non-crystalline Zr0.71Au0.19Cu0.1
functional: r2SCAN
remark: a learned potential made the glass; this method failed its lab check
total thermal conductivity at 300 K: 4.78 W/m·K
κ_e at 300 K: 4.29 W/m·K
κ_ph at 300 K: 0.49 W/m·K

amorphous W76Ni24
functional: r2SCAN
remark: a learned potential made the glass; some cells are partly ordered; this method failed its lab check
total thermal conductivity at 300 K: 5.89 W/m·K
κ_e at 300 K: 5.30 W/m·K
κ_ph at 300 K: 0.59 W/m·K

W0.8N0.2 glass
functional: r2SCAN
remark: a learned potential made the glass; this method failed its lab check
total thermal conductivity at 300 K: 4.83 W/m·K
κ_e at 300 K: 4.25 W/m·K
κ_ph at 300 K: 0.59 W/m·K

amorphous W55B40Ta5
functional: r2SCAN
remark: a learned potential made the glass; this method failed its lab check
total thermal conductivity at 300 K: 4.78 W/m·K
κ_e at 300 K: 4.27 W/m·K
κ_ph at 300 K: 0.52 W/m·K

non-crystalline Zr0.57Ir0.26Ta0.17
functional: r2SCAN
remark: a learned potential made the glass; this method failed its lab check
total thermal conductivity at 300 K: 5.01 W/m·K
κ_e at 300 K: 4.54 W/m·K
κ_ph at 300 K: 0.47 W/m·K

amorphous Ti39Zr32W29
functional: r2SCAN
remark: a learned potential made the glass; some cells are partly ordered; this method failed its lab check
total thermal conductivity at 300 K: 5.50 W/m·K
κ_e at 300 K: 4.95 W/m·K
κ_ph at 300 K: 0.56 W/m·K

non-crystalline Ni0.5W0.3B0.2
functional: r2SCAN
remark: a learned potential made the glass; this method failed its lab check
total thermal conductivity at 300 K: 5.21 W/m·K
κ_e at 300 K: 4.61 W/m·K
κ_ph at 300 K: 0.60 W/m·K

non-crystalline Ti0.5Cu0.5
functional: r2SCAN
remark: a learned potential made the glass; this method failed its lab check
total thermal conductivity at 300 K: 4.74 W/m·K
κ_e at 300 K: 3.93 W/m·K
κ_ph at 300 K: 0.81 W/m·K

amorphous Zr51B20Si15P14
functional: r2SCAN
remark: a learned potential made the glass; this method failed its lab check
total thermal conductivity at 300 K: 3.74 W/m·K
κ_e at 300 K: 3.25 W/m·K
κ_ph at 300 K: 0.49 W/m·K

non-crystalline Ni0.575Nb0.425
functional: r2SCAN
remark: a learned potential made the glass; this method failed its lab check
total thermal conductivity at 300 K: 5.76 W/m·K
κ_e at 300 K: 4.94 W/m·K
κ_ph at 300 K: 0.82 W/m·K

non-crystalline Ca0.68Ti0.2Mg0.12
functional: r2SCAN
remark: a learned potential made the glass; the alloy has partly unmixed; this method failed its lab check
total thermal conductivity at 300 K: 7.45 W/m·K
κ_e at 300 K: 7.04 W/m·K
κ_ph at 300 K: 0.41 W/m·K